Calculated properties

r2SCAN predicts that Rb₂KRhF₆ (space group Fm3̄m) has a ⟨q_Bader⟩(Rb) of 0.92 e, a ⟨q_Bader⟩(K) of 0.89 e, a ⟨q_Bader⟩(Rh) of 1.65 e and a ⟨q_Bader⟩(F) of -0.73 e.

r2SCAN gives Ta₆InSb (space group Pm3̄) an electronic density of states N(EF) with SO coupling of 1.25 per eV per atom.

r2SCAN gives Ca3RhC4 (space group C2/m) a worst-axis ρ0λ of 52.6 ×10⁻¹⁶ Ω m².

r2SCAN predicts that Y₃ScIn (space group Cmcm) has a largest sphere-integrated spin magnetic moment of 0.67 Bohr magnetons.

r2SCAN gives inverse spinel CuGa₂O₄ (space group P4₁22) a theoretical bandgap energy of 1.13 eV. As measured, CuGa2O4 (amorphous) has an optical gap of 3.59 eV (film, as-deposited by RF sputtering, not crystallized, Tauc plot).

HSE06 predicts that CsAuI2Br (space group I4/mmm) has a theoretical bandgap energy of 0.76 eV.

r2SCAN gives Gd-155 Mossbauer data on Gd₃Mg₃TlIn₂ (space group P6̄2m) an isomer shift δ at the Gd site referred to a source embedded in SmPd₃ of 0.45 mm/s.

r2SCAN shifted to the HSE06 gap predicts that Na2CuScF7 (space group Pnma) has a long-wavelength index of refraction of 1.43, an electronic dielectric constant of 2.04, a refractive index at 589 nm of 1.44, a birefringence Δn at long wavelengths of 0.020, a refractive-index anisotropy at 589 nm of 0.023 and an Abbe number (νd) of 75.

r2SCAN+rVV10 predicts that Eu₂CuTe₄ (space group P4̄m2) has a local magnetic moment on Eu of 6.79 Bohr magnetons and a local magnetic moment on Cu of -0.04 Bohr magnetons.

r2SCAN predicts that ScZrSnC (space group P6₃mc) has a formation energy of -0.85 eV atom⁻¹.

r2SCAN+rVV10 gives Tl2AgUSe4 (space group P2/m) an electron density-of-states effective mass of 5.3 m_0, a conduction band effective density of states Nc at 300 K of 3e+20 cm⁻³, a gap to the next-higher conduction band in the same spin channel of 0.10 eV, a hole eff. mass of 0.45 m_0, a hole DOS effective mass of 0.65 m_0 and an effective DOS Nv (T = 300 K) of 1.3e+19 cm⁻³.

r2SCAN gives Sc₆SiTe₃S₂ (space group C2/m) a DOS(EF) of 0.47 per eV per atom.

r2SCAN gives Sc4Co3Sb4 (space group Pm) a volume per atom of 19.6 Å3/atom.

r2SCAN gives La4RhAg (space group F-43m) a DOS(EF) of 1.03 per eV per atom.

r2SCAN gives Ba4Pd3In (space group Pmm2) an absorption cross section per unit volume of a small sphere in water from 400 to 700 nm of 22 μm²/μm³ and an absorption cross section per unit volume of a small sphere in water from 700 to 1350 nm of 8.4 μm²/μm³.

r2SCAN+rVV10 gives CoC₃₄O₄ (space group R3̄m) an electron density-of-states effective mass of 5.4 m_0, a conduction band effective density of states Nc at 300 K of 3.1e+20 cm⁻³, an energy separation to the next conduction band of 0.00 eV, a hole eff. mass of 1.3 m_0, a hole DOS effective mass of 2.2 m_0 and an effective DOS Nv (T = 300 K) of 8.3e+19 cm⁻³.

r2SCAN+rVV10 predicts that C₆H₉N₁₅O₄ (space group P1̄) has an electron band mass of 25.00 m_0.

r2SCAN predicts that HfZrGa2 (space group I41md) has a R(450 nm) of 43 %, a R(550 nm) of 42 %, a R(633 nm) of 48 % and a R(650 nm) of 49 %.

r2SCAN gives V₃Pd₂Pt₃ (space group Immm) a DOS(EF) of 0.90 per eV per atom.

r2SCAN gives Sc8MnAl2 (space group Immm) a local magnetic moment on Mn of -3.15 Bohr magnetons and a local magnetic moment on Al of -0.07 Bohr magnetons.

HSE06 predicts that AmOAt (space group P4/nmm) has a theoretical lowest direct bandgap of 1.78 eV.

r2SCAN+rVV10 gives Cs₅AcO₄ (space group C2/m) an energy above the convex hull of 17 meV/atom, a cohesion energy of 3.73 eV atom⁻¹, a density ρ of 5.71 g cm⁻³ and a formation energy per atom including spin-orbit coupling of -1.823 eV atom⁻¹.

r2SCAN predicts that SnV₄S₈ (space group F4̄3m) has an abs(m_spin) on V (SOC) of 1.44 Bohr magnetons.

r2SCAN+rVV10 predicts that SrCdIn₂Cl₆ (space group P4mm) has an in-plane (ab) hole effective mass of 1.4 m_0 and a c-axis hole effective mass of 7.7 m_0.